DFT (PBEsol) predicts that the zinc lead mercury sulfide ZnPbHg6S8 (Pm) (remark: doubtful: the gap is so narrow that the bands may be inverted) has an electron effective mass of 0.21 mₑ.
r2SCAN meta-GGA gives chalcopyrite-type ZnGeP2 (biaxial ε∥ = -0.5%, (110) plane) an electron effective mass of 0.36 mₑ.
HSE06+BSE predicts that ZnSiO3 (R-3c) has an index of refraction n at a wavelength of 589 nm accounting for electron-hole attraction of 1.923. In the lab, ZnSiO3 (amorphous) shows a refractive index of 1.65 (at 589 nm).
r2SCAN meta-GGA predicts that Zn3STe2 (P3m1) (+1% uniaxial deformation along [1-100]) has a calculated band gap of 0.72 eV.